crystal & space group & case & theory & remark & equilibrium E$_{a}$ for diffusion via vacancies, from the ground-state site [eV] \\
\hline
W & Im$\bar{3}$m, #229 & Al in solid solution & RPBE on r2SCAN geometries & the same calculation in r2SCAN missed its lab check on differences between solutes & 4.91 \\
Mo & Im$\bar{3}$m, #229 & Ru in solid solution & optB86b-vdW on r2SCAN geometries & the same calculation in r2SCAN missed its lab check on differences between solutes & 3.61 \\
Cu & Fm$\bar{3}$m, #225 & Li in solid solution & PBEsol on r2SCAN geometries & the same calculation in r2SCAN missed its lab check on differences between solutes & 2.00 \\
Ru & P6$_{3}$/mmc, #194 & W in solid solution & optB86b-vdW on r2SCAN geometries & the same calculation in r2SCAN missed its lab check on differences between solutes & 5.20 \\